DFT results

[DFT (LDA)] Ta2Nb3VAsP5 (space group Cm) (remark: doubtful: it includes the strain energy of another functional's geometry): energy of mixing ΔE_mix (reference states: Ta2Nb4AsP5 and Ta2V4AsP5, both in space group Cm) = 16.48 meV atom⁻¹
[hybrid DFT (HSE06)] Ta2Nb2V2AsP5 (space group Cm) (remark: doubtful: it includes the strain energy of another functional's geometry): energy of mixing ΔE_mix (reference states: Ta2Nb4AsP5 and Ta2V4AsP5, both in space group Cm) = 16.97 meV atom⁻¹